Simulation summary

- HfF4(100) slab with one more HfF4 unit, reaction Hf* + 4 F* + 4 Zn(C2H5)2(g) → Hf(C2H5)4(g) + 4 ZnF(C2H5)(g) at the added Hf atom (originally bonded to 6 F), 1.52 nm² slab cell: RPBE//r2SCAN+rVV10 (remark: r2SCAN+rVV10 missed its lab check on which materials etch) overall reaction energy per atom removed 4.89 eV